Simulation summary

crystal, theory, remark, result
CH₂C(O)CHC(CH₂)O* → CH₂C(CH)O* + CH₂CO* on Ni(111), RPBE//rev-vdW-DF2, -, forward activation barrier from the adsorbed reactant 1.10 eV
substrate-free 1L h-BN with one adsorbed W atom, dielectric-dependent range-separated hybrid r2SCAN, the conduction band edge is a weakly bound state; such values missed their lab check, transition level ε(+/0) measured down from the CBM 4.84 eV; transition level ε(0/−) measured down from the CBM 1.22 eV